Calculations on Sr on La's site next to Zr on La's site in hexagonal La2O3 in P-3m1 (charge 0) with r2SCAN (remark: such values missed their lab check, which had only other elements) yield an initial-state shift in La 3d core-electron binding energy (ΔCEBE) from its perfect-crystal value, for a single atom 3.2 Å from the defect center of -0.05 eV and an average change in lanthanum 3d binding energy from its perfect-crystal value for 2 atoms 5.1 Å from the defect center (initial-state approximation) of 0.18 eV.